DFT (r2SCAN) predicts that a Si vacancy near the interface of SiO2 on the polar faces of 4H-SiC (3.8 Å into the 4H-SiC from interface 2, the C face, (000-1), of 4H-SiC against SiO2, at a site bonded to 4 C) (remark: one site in one model; the same calculation in HSE06 missed its lab check) has an ε(-1/-2) − E_VBM, 4H-SiC of 2.05 eV and an ε(-2/-3) − E_VBM, 4H-SiC of 2.56 eV.